formula & symmetry & system & functional & remark & result \\
\hline
barium hexafluoridorhodate(IV) (BaRhF$_{6}$) & No. 166 & O dopant on a F site (OF), with 8.33% oxygen & r²SCAN & doubtful: the cells may differ in a second way, such as a distortion that only some of them made, so their differences needn't come from the stated change & DOS near E$_{F}$ (about ±0.4 eV) 0.180 states/eV per atom; spin polarization near E$_{F}$ -78.50 % \\
TaNbW2 & F-43m & - & HSE & - & bulk modulus 259 GPa \\
CsVP2S7 & C2 & Sb substituting for P, 1 in 6 & r2SCAN+D3(BJ) & - & net spin magnetisation per cell 4 Bohr magnetons; largest local magnetic moment (spin contribution) 1.803 Bohr magnetons \\
RuWO$_{4}$ & No. 65 & (010) surface plane, 10.3 Å thick film & r²SCAN & - & γ$_{surf}$ 1.1 J m-2 \\
TiZr$_{3}$Se$_{12}$ & No. 8 & - & HSE06+D3 & - & computed electronic band gap 1.1 eV \\
NbPd9Al2 & P4/mmm & Au substituting for Pd (site 2 of 4), 1 in 36 & HISS & doubtful & DOS near E$_{F}$ (about ±0.4 eV) 0.173 states/eV per atom \\
Ga$_{8}$P$_{7}$As & No. 146 & - & r²SCAN & - & computed largest energy gap near the Fermi level 0.390 eV; computed E$_{LUMO}$ − E$_{HOMO}$ 0.390 eV \\
Ca5MgTeS5 & Cm & - & SevenNet-l3i5 (machine-learned potential) & - & VRH shear modulus G 25.76 GPa; Young's modulus (Voigt–Reuss–Hill average) 64.68 GPa; maximum zone-centre phonon frequency ω$_{max}$ of the modelled cell 266.0 cm^-1; mixing enthalpy with respect to C2/m Ca$_{5}$MgS$_{6}$ and C2/m Ca$_{5}$MgTe$_{6}$ 38.06 meV per atom; Hill-averaged Poisson ratio 0.255; polycrystalline longitudinal sound velocity 5.160 km s⁻¹ \\